{"compound": "Hf7N", "space_group": "P63/mmc", "system": "(11-22) surface", "method": "PBEsol", "surface energy [J m-2]": 2.16}
{"compound": "Rh5La6 (001) surface", "space_group": "Pnnm, #58", "method": "r²SCAN", "surface energy [J m-2]": 0.97}
{"compound": "AgBi2O6", "space_group": "P42/mnm", "system": "(110) surface", "method": "PBEsol", "surface energy [J m-2]": 0.55}
{"compound": "VCoB3", "space_group": "Cmcm", "system": "(151) surface, no spin", "method": "r²SCAN", "surface energy [J m-2]": 2.74}
{"compound": "Hg6Si2O7", "space_group": "C2/m", "system": "(11-1) surface", "method": "r²SCAN", "surface energy [J m-2]": 0.37}
{"compound": "SnZr3 (010) surface", "space_group": "Cmcm, #63", "method": "r²SCAN", "surface energy [J m-2]": 1.28}
{"compound": "Pt3NiMo4 (122) surface", "space_group": "Pmmn, #59", "method": "r²SCAN", "surface energy [J m-2]": 2.67}
{"compound": "CoIrP4", "space_group": "P21", "system": "(100) surface, no spin", "method": "r²SCAN", "surface energy [J m-2]": 1.28}
{"compound": "Cu8ThY3 (120) surface", "space_group": "Pmm2, #25", "method": "r²SCAN", "surface energy [J m-2]": 1.34}
{"compound": "ReNbAlO6 (110) surface", "space_group": "Cmmm, #65", "method": "r²SCAN", "remark": "may be polar", "surface energy [J m-2]": 1.59}
{"compound": "Nb5Ba2O9 (001) surface", "space_group": "P4/mmm, #123", "method": "r²SCAN", "surface energy [J m-2]": 1.11}
{"compound": "Cu2SiO3", "space_group": "P212121", "system": "(101) surface", "method": "r²SCAN", "surface energy [J m-2]": 0.67}
{"compound": "ZnNi5Ge3 (10-10) surface", "space_group": "P6_3/mcm, #193", "system": "no spin", "method": "r²SCAN", "surface energy [J m-2]": 1.06}
{"compound": "Ca4TeO7", "space_group": "P21", "system": "(100) surface", "method": "r²SCAN", "remark": "perhaps lowered by a distortion", "surface energy [J m-2]": 1.23}
{"compound": "Al9ScRb2C2Se12 (001) surface", "space_group": "P-4m2, #115", "method": "r²SCAN", "surface energy [J m-2]": 0.69}
{"compound": "CuNi5B6 (011) surface", "space_group": "Amm2, #38", "system": "no spin", "method": "r²SCAN", "surface energy [J m-2]": 1.50}
{"compound": "SiTe2 (110) surface", "space_group": "Fdd2, #43", "method": "r2SCAN+rVV10", "surface energy [J m-2]": 0.37}
{"compound": "Sn4Hf5 (10-10) surface", "space_group": "P6_3/mcm, #193", "method": "r²SCAN", "surface energy [J m-2]": 1.41}
{"compound": "Zn2MgCl6 (0001) surface", "space_group": "P-31m, #162", "method": "r2SCAN+rVV10", "surface energy [J m-2]": 0.11}
{"compound": "BePd2Li2 (001) surface", "space_group": "Immm, #71", "method": "r²SCAN", "surface energy [J m-2]": 0.69}
{"compound": "ordered MgTe0.75S0.25 (122) surface", "space_group": "Pmm2, #25", "method": "r2SCAN+rVV10", "surface energy [J m-2]": 0.50}
{"compound": "Bi2PtSr3 (013) surface", "space_group": "Pnma, #62", "method": "r2SCAN+rVV10", "surface energy [J m-2]": 0.64}
{"compound": "GdLa (10-13) surface", "space_group": "P6_3/mmc, #194", "method": "r²SCAN", "surface energy [J m-2]": 0.88}
{"compound": "PbLa2Se4", "space_group": "I-42d", "system": "(112) surface", "method": "r2SCAN+rVV10", "surface energy [J m-2]": 0.66}
{"compound": "Cu12Si (310) surface", "space_group": "Im-3, #204", "method": "r²SCAN", "surface energy [J m-2]": 1.54}
{"compound": "Hf5Ba3O13 (101) surface", "space_group": "I-4m2, #119", "method": "r²SCAN", "surface energy [J m-2]": 1.16}
{"compound": "AlTbCaTe4 (111) surface", "space_group": "Pnma, #62", "method": "r2SCAN+rVV10", "surface energy [J m-2]": 0.56}
{"compound": "Co4Fe5Ge (001) surface", "space_group": "Cmmm, #65", "method": "r²SCAN", "surface energy [J m-2]": 2.38}
{"compound": "Hf3Co2CuInSb2", "space_group": "Imm2", "system": "(001) surface, no spin", "method": "r²SCAN", "remark": "may be polar", "surface energy [J m-2]": 2.02}
{"compound": "VMn8Si2B9", "space_group": "Cmcm", "system": "(010) surface", "method": "r²SCAN", "surface energy [J m-2]": 1.91}
{"compound": "sulvanite-type VCu3Se4 (211) surface", "method": "r²SCAN", "remark": "may be polar", "surface energy [J m-2]": 0.65}
{"compound": "AlCo3Sc2 (10-11) surface", "space_group": "P6_3/mmc, #194", "method": "r²SCAN", "surface energy [J m-2]": 2.00}